Calculated properties

Ta3Mo5 (Pmmm), +3% biaxial strain in the (010) plane, other dimensions held by PBEsol => density of states within about 0.2 eV of the Fermi level 0.595 states/eV per atom, energy relative to the unstrained cell 45.68 meV/atom, mean in-plane stress, positive in tension 14.53 GPa
NbHfC₂ (P4/mmm, no. 123) by vdW-DF => bulk modulus 256 GPa
Al₂B₂N₃Sb (Amm2, no. 38), at 2 GPa by r2SCAN+rVV10 => density of states within about 0.2 eV of the Fermi level 0.154 states/eV per atom
PdNi₃ (Fm3̄m, no. 225) by LDA => density of states within about 0.2 eV of the Fermi level 1.849 states/eV per atom, mean Fermi velocity 1.990 10⁵ m/s, spin polarisation near the Fermi level -57.39 %, largest spin moment on one atom 0.608 μB